DFT results

formula; system; theory; density of states within about 0.2 eV of the Fermi energy [states/eV per atom]; mean magnitude of the group velocity on the Fermi surface [10⁵ m/s]
1T-titanium diselenide; +1.6% biaxial strain in the (0001) plane; PBEsol; 0.304; 3.608